First-principles data

r2SCAN+rVV10 gives the reaction O-ZrCl3* + H → O-ZrCl2* + HCl (ligand's removal by a hydrogen atom; following O-H* + ZrCl4 → O-ZrCl3* + HCl; the grafted Zr is bonded to one O and one OH of the surface) on SiO2(101) (α-cristobalite, 4.9 single silanols/nm²) (in-plane supercell area of 1.63 nm²) (remark: not checked against measurements; no other adsorption site was searched) an adsorption energy before reaction (negative if bound) of -0.04 eV.
RPBE//r2SCAN+rVV10 gives the reaction Si2H6(g) + H* → SiH3* + SiH4(g) (exchange with a surface group; the molecule's Si atom gives one of its own H atoms to the leaving group, and takes the surface's) at a surface Si atom on H-covered Si(001)-2×1, strained by −1.5% in its plane (A = 2.29 nm² per surface cell) (remark: not checked against measurements) an adsorption energy before reaction (negative if bound) of 0.41 eV, a reaction energy (from the separated reactants to the separated products) of -0.09 eV, a reaction energy (from the separated reactants to the adsorbed products, before desorption) of 0.08 eV and a desorption energy of the gaseous product of -0.18 eV.
RPBE//r2SCAN+rVV10 predicts that the reaction GeH4(g) → GeH3* + H* (dissociative adsorption) at the two atoms of one dimer (bare Ge and bare Ge) on clean Si(001)-2×1, with its top two layers of Ge (2.36 nm² cell) (remark: not checked against measurements) has an adsorption energy before reaction (negative if bound) of 0.07 eV and a reaction energy (from the separated reactants to the product) of -0.91 eV.